Computed values

crystal & symmetry & case & functional & remark & density of states within about 0.2 eV of the Fermi level [states/eV per atom] \\
\hline
TaCuZn2 & P4mm & (110) surface, 7.9 Å film & DFT (PBEsol) & - & 0.566 \\
rhombohedral scandium zirconium nitride (Sc₃Zr₂N₄) & R-3m, No. 166 & (10-11) facet, 8.3 Å thick film & r²SCAN+SOC & - & 0.570 \\
CaAu3Zn3 & P63/m & (0001) surface, 10.5 Å film & DFT (PBEsol) & doubtful & 0.339 \\
NiS2 & Pnnm & (100) surface, 9.0 Å film & r2SCAN meta-GGA & - & 0.761 \\